Calculated properties

Calculations on the gas-phase dissociative electron attachment e⁻ + Ta(NH2)2 → Ta(NH2)⁻ + NH2 with PBE0-D3(BJ)//ωB97X-D3(BJ) (remark: not checked against measurements) yield a 0 K thermochemical threshold energy of 4.04 eV.
Calculations on the polar dissociation of an isolated MoOCl(NH₂) molecule to MoO(NH₂)⁺ and Cl⁻ by electron impact with r2SCAN-D4//ωB97X-D3(BJ) (remark: not checked against measurements; a ground state's spin is unsure) yield a 0 K thermochemical threshold energy of 8.61 eV.
Calculations on the gas-phase dissociative ionization e⁻ + Ta(NEt)Br3 → TaBr3 + NEt⁺ (rearranged) + 2 e⁻ with B2GP-PLYP-D3(BJ)//ωB97X-D3(BJ) (remark: not checked against measurements; a ground state's spin is unsure) yield a 0 K thermochemical threshold energy of 13.58 eV.
With ωB97M-V//ωB97X-D3(BJ), we obtain for the gas-phase dissociative ionization e⁻ + GeMe2Cl → GeMeCl⁺ + CH3 + 2 e⁻ (remark: not checked against measurements) a 0 K thermochemical threshold energy of 10.44 eV.
Calculations on the gas-phase DEA channel TiF₄(py) + e⁻ → TiF₄⁻ + py (py: pyridine) with r2SCAN-D4//ωB97X-D3(BJ) (remark: not checked against measurements) yield a 0 K thermochemical threshold energy of -0.29 eV.
Calculations on the gas-phase ion-pair formation e⁻ + APTES → CH3CH2OSi(OCH2CH3)CH2CH2CH2NH2⁺ (rearranged) + OEt⁻ + e⁻ (parent molecule: (3-aminopropyl)triethoxysilane) with B2GP-PLYP-D3(BJ)//ωB97X-D3(BJ) (remark: not checked against measurements) yield a 0 K thermochemical threshold energy of 7.18 eV.
With ωB97M-V//ωB97X-D3(BJ), we obtain for the gas-phase dissociative electron attachment e⁻ + GeH2(C2H4) → GeH(C2H4) + H⁻ (remark: not checked against measurements) a 0 K thermochemical threshold energy of 2.06 eV.
With ωB97M-V//ωB97X-D3(BJ), we obtain for the gas-phase dissociative electron attachment e⁻ + PH2(OMe) → PH2⁻ + OCH3 (remark: not checked against measurements) a 0 K thermochemical threshold energy of 2.15 eV.
Calculations on the gas-phase dissociative ionization e⁻ + Me2CO → CH3CO + CH3⁺ + 2 e⁻ (parent molecule: acetone) with r2SCAN-D4//ωB97X-D3(BJ) yield a 0 K thermochemical threshold energy of 13.45 eV.
Calculations on dissociative electron attachment to gas-phase C₄H₂ yielding CHCCC⁻ + H (parent molecule: butadiyne) with r2SCAN-D4//ωB97X-D3(BJ) (remark: not checked against measurements) yield a 0 K thermochemical threshold energy of 2.03 eV.
With B2GP-PLYP-D3(BJ)//ωB97X-D3(BJ), we obtain for H-atom loss on electron ionization of gaseous InH₃(CO) (products: InH₂(CO)⁺ + H + 2 e⁻) (remark: not checked against measurements) a 0 K thermochemical threshold energy of 9.27 eV.
With ωB97M-V//ωB97X-D3(BJ), we obtain for the gas-phase dissociative electron attachment e⁻ + SnH3(OiPr) → SnH3⁻ + OiPr (remark: not checked against measurements) a 0 K thermochemical threshold energy of 1.44 eV.
Calculations on the gas-phase EI fragmentation pathway LaI₂(OH) + e⁻ → [LaI₂]⁺ + OH + 2e⁻ with B2GP-PLYP-D3(BJ)//ωB97X-D3(BJ) (remark: not checked against measurements) yield a 0 K thermochemical threshold energy of 11.23 eV.
With ωB97M-V//ωB97X-D3(BJ), we obtain for the gas-phase dissociative ionization e⁻ + HfMeCl3 → HfCl3⁺ + CH3 + 2 e⁻ (remark: not checked against measurements) a 0 K thermochemical threshold energy of 11.19 eV.
Calculations on the gas-phase EI fragmentation pathway SiF₄(NH₃) + e⁻ → [SiF₄]⁺ + NH₃ + 2e⁻ with ωB97M-V//ωB97X-D3(BJ) (remark: not checked against measurements; unsure, as CCSD(T) disagrees) yield a 0 K thermochemical threshold energy of 15.44 eV.
With PBE0-D3(BJ)//ωB97X-D3(BJ), we obtain for the gas-phase dissociative ionization e⁻ + MgH(NHMe) → MgH + NHMe⁺ (rearranged) + 2 e⁻ (remark: not checked against measurements) a 0 K thermochemical threshold energy of 9.07 eV.